DFT results

Crystal & Symmetry & Case & Method & Remark & Result \\
\hline
Ti2WSi2 & P4/mbm & (101) surface, 10.6 Å film & DFT-PBEsol & - & surface energy 2.7 J/m2 \\
Rh$_5$PtAl$_6$ & C2/m, #12 & - & DFT-PBEsol & - & density of states within about 0.4 eV of the Fermi level 0.320 states/eV per atom \\
Pd5AuCu2 & I4/mmm & neutral C interstitial, 32-atom cell, from the pure elements & DFT (r2SCAN) & - & formation energy 1.2 eV \\
Ti$_4$Ta$_4$W$_3$(110) surface & C2/m, #12 & 4.5 Å film & DFT-PBEsol & - & work function 4.4 eV \\
Hf$_2$IrCo$_2$(100) surface & P4/mbm, #127 & 9.9 Å film & DFT-PBEsol & doubtful & density of states within about 0.2 eV of the Fermi level 1.033 states/eV per atom \\
Ta$_2$MoAlN$_2$ & P2$_1$/m, #11 & substitutional tungsten on the tantalum site (WTa) (site 1 of 2), 1 in 8 & hybrid DFT (HSE06) & - & substitution energy 2.2 eV \\
Ca5Ag3 & Fmmm & neutral Ag interstitial, 32-atom cell & DFT-PBEsol & - & density of states within about 0.4 eV of the Fermi level 0.663 states/eV per atom \\
ordered Sn$_{0.5}$Si$_3$Ge$_{1.5}$C$_2$ & Cm, #8 & neutral silicon vacancy (VSi) (site 3 of 6), 42-atom cell & DFT (r2SCAN) & - & mean outward shift of the defect site's first shell of neighbours -0.377 Å; largest shift of a host atom 0.416 Å \\
NaGdSe2 & R-3m & - & DFT-PBEsol & - & largest spin moment on one atom 6.936 μB \\
Mg2Cd3Se2Te3 & Imm2 & - & r2SCAN+rVV10 & - & mean electron effective mass 0.15 m_e \\
LaFeAl$_{11}$ & P$\bar{1}$, #2 & neutral aluminum vacancy (VAl) (next to 8 Al and 2 Fe), 26-atom cell & DFT (r2SCAN) & - & mean outward shift of the defect site's first shell of neighbours -0.079 Å; largest shift of a host atom 0.220 Å \\
YCuO3 & Pnma & (100) surface, 6.2 Å film & hybrid DFT (HSE06) & - & theoretical smallest direct gap 1.843 eV \\